Computed values

When a (010)-oriented surface of C4 Mo1 Si3 (Cm) (film 6.1 angstroms in thickness) is calculated with DFT (PBEsol), the work function is 4.63 eV.
We ran HSE06 hybrid DFT on Ca2 O6 Si1 Sn1 (C2/m) and found that its theoretical bandgap is 4.81 eV.
We ran DFT (PBEsol) on the (010) surface of TlCdSb (Pnma) (7.4 Å film) and found that its surface energy σ is 0.37 J/m².
When the (110) surface of YAuCuIn (F-43m) (9.5 Å film) is calculated with rMS-RPBEl, the work function is 3.65 eV.
We ran DFT-LDA on the (11-20) surface of Ag3Cu2Al2 (R3m) (4.2 Å film) and found that its work function is 4.73 eV.
When Mn substituting for Nb (5-fold site) in γ-Nb4N3 (I4/mmm) (1 in 20) is calculated with r2SCAN+rVV10, the electronic density of states near the Fermi level (within about 0.4 eV) is 0.389 states/eV per atom, the spin polarization around the Fermi energy is 1.33 %, the cell spin magnetic moment is 3.765 Bohr magnetons and the highest spin magnetic moment among all atomic sites is 3.863 Bohr magnetons.
When Sc5GeS4 (I4/m) is calculated with r2SCAN meta-GGA, the lattice parameter a is 8.354 Å, the c lattice constant is 5.265 Å, the volumetric mass density is 3.847 g/cm³, the mean nearest-neighbour (NN) spacing is 2.630 Å and the minimum distance between any two atoms is 2.630 Å.
When Mo1 Ti4 (P2$_{1}$/m) is calculated with MACE-MPA-0 (machine-learned potential), the bulk modulus B$_{0}$ is 102 GPa.
We ran DFT (PBEsol) on Cu2 Mn1 S4 Si1 (I$\bar{4}$2m) and found that its lattice parameter a is 5.283 Å, its c lattice constant is 10.18 Å, its volumetric mass density is 3.953 g/cm³, its mean nearest-neighbour (NN) spacing is 2.208 Å and its minimum distance between any two atoms is 2.152 Å. In experiments on Cu2 Mn1 S4 Si1 (orthorhombic, Pmn21), the density is 3.7431 g/cm³ (calculated from X-ray cell).
When the (100) surface of Rb2NiH4 (I4/mmm) (5.9 Å film) is calculated with HSE06 hybrid DFT, the theoretical E$_{g}$ (direct) is 3.171 eV.
We ran r2SCAN+SOC on a (311)-oriented surface of In2 Pt1 (Fm$\bar{3}$m) (film 3.8 angstroms in thickness) and found that its work function is 3.91 eV.
When a (110)-oriented surface of Al5 Ta1 Ti4 (P4/mmm) (film 5.9 angstroms in thickness) is calculated with r2SCAN+SOC, the work function is 4.13 eV.